Computed values

Crystal & Space group & Case & Theory & Remark & Result & lab value \\
\hline
trigonal Er$_{2}$CoSbI$_{2}$ & P3m1 & - & r2SCAN+rVV10 & - & formation energy -1.10 eV per atom & - \\
trigonal Ge$_{3}$B$_{7}$As$_{3}$N$_{7}$ & P-3 & - & DFT-r2SCAN & - & magnetic moment 0.00 μB per atom & - \\
orthorhombic HfCu$_{6}$Zn$_{2}$Ga$_{4}$ & Immm & (010) surface plane & DFT-r2SCAN & on the HfZn2Ga2 side of (010), with the saddle 0.09 eV below the gas & barrier to splitting gaseous NH3 in r2SCAN 0.00 eV & - \\
monoclinic HfSn$_{3}$O$_{8}$ & P2/m & (20-1) surface plane & DFT-r2SCAN & - & ionization energy 7.76 eV & - \\
monoclinic Sc$_{4}$Hf$_{4}$C$_{6}$Bi & P2/m & - & DFT-r2SCAN & - & bulk modulus 119 GPa & - \\
monoclinic Li$_{5}$Ca$_{4}$MgSiPN$_{8}$ & Pm & - & PBE0 & - & formation energy -0.93 eV per atom & - \\
monoclinic tin(IV) sulfate & Pc & - & DFT-HSE06 & - & volume 13.6 Å³ per atom & - \\
2H-GeSi & - & - & DFT-HSE06 & - & formation energy 0.03 eV per atom & - \\
NASICON Na$_{4}$Zr$_{2}$Si$_{3}$O$_{12}$ & - & - & DFT-r2SCAN & - & calculated band gap 5.07 eV & - \\
Li2Zr3N4 & R-3m & - & DFT-r2SCAN & - & formation energy -1.58 eV per atom & - \\
triclinic Gd$_{8}$Si$_{8}$O$_{27}$ & P1 & - & DFT-r2SCAN & - & bulk modulus 136 GPa & - \\
cubic beryllium aluminate & Fd-3m & - & DFT-r2SCAN & - & shear modulus 168 GPa; Young's modulus 405 GPa & BeAl2O4 (chrysoberyl, Pnma): shear modulus = 160 GPa (single crystal, 298 K, isotropic average); BeAl2O4 (alexandrite, Pnma): Young's modulus = 451 GPa \\
orthorhombic Ti$_{3}$Ru$_{6}$AlSi$_{2}$ & Fddd & (010) surface plane & DFT-r2SCAN & - & surface energy 2.63 J/m² & - \\
CdZnSeS & Pmn21 & - & DFT-r2SCAN & - & volume 24.0 Å³ per atom & - \\
monoclinic strontium metaborate & P2$_{1}$/c & (010) surface plane & band alignment in G0W0 (on r2SCAN's bands) & - & ionisation energy by G0W0 at the most stable face 8.37 eV; electron affinity by G0W0 at the most stable face -1.25 eV & - \\
hexagonal ScWC$_{2}$ & P6$_{3}$/mmc & - & DFT-r2SCAN & - & volume 11.1 Å³ per atom & - \\
tetragonal Cu$_{6}$GaGe & P4/mmm & (113) surface plane & DFT-r2SCAN & - & surface energy 1.23 J/m² & - \\
hexagonal RbLa$_{2}$Te$_{3}$ & P6$_{3}$/mmc & - & r2SCAN+rVV10 & - & density 5.45 g/cm³; energy above competing phases 13 meV/atom; cohesive energy 4.56 eV/atom; states at Fermi level 0.35 per eV per atom & - \\
AlSi2S & R-3m & - & DFT-HSE06 & - & volume 22.4 Å³ per atom & - \\
triclinic Mg$_{15}$BeSi$_{16}$As$_{24}$P$_{8}$ & P1 & (-122) surface plane & DFT-r2SCAN & - & surface energy 0.78 J/m² & - \\
Sr8PtBi5 & I-4 & (112) surface & r2SCAN+rVV10 & - & surface energy 0.66 J/m² & - \\
monoclinic Na$_{2}$(NH$_{3}$)H$_{2}$ & Cm & - & r2SCAN+rVV10 & - & bulk modulus 14 GPa & - \\
monoclinic Gd$_{2}$MgGeO$_{6}$ & P2$_{1}$/c & - & DFT-r2SCAN & - & volume 11.2 Å³ per atom & - \\
monoclinic Rh$_{2}$RuS$_{4}$ & C2/m & (100) surface plane & r2SCAN+rVV10 & - & work function 5.50 eV & - \\
rhombohedral nickel stannate & R-3 & - & r2SCAN+U & - & formation energy -1.62 eV per atom & - \\
ThIBr3 & C2/m & (001) surface & r2SCAN+rVV10 & the crystal distorts in a learned potential & semilocal electron affinity 3.85 eV; semilocal ionisation energy 6.92 eV & - \\
CoPd4B & I4/m & - & DFT-r2SCAN & - & shear modulus 31 GPa; Young's modulus 88 GPa & - \\
cubic PtSiS & P2$_{1}$3 & - & DFT-PBEsol & - & density 8.83 g/cm³; energy above competing phases 29 meV/atom & - \\
tetragonal MgBe$_{2}$F$_{6}$ & P4$_{3}$2$_{1}$2 & - & DFT-HSE06 & - & magnetic moment 0.00 μB per atom & - \\
orthorhombic MgZnBe$_{3}$Se$_{3}$S$_{2}$ & Cmc2$_{1}$ & - & r2SCAN+rVV10 & - & formation energy -1.07 eV per atom & - \\
Ni8In3GaN2 & P21/m & - & DFT-r2SCAN & - & density 8.92 g/cm³; energy above competing phases 96 meV/atom; cohesive energy 4.17 eV/atom; states at Fermi level 0.34 per eV per atom & - \\
tetragonal In$_{5}$Ga$_{2}$AlAs$_{8}$ & P-4 & - & DFT-HSE06 & - & formation energy -0.40 eV per atom & - \\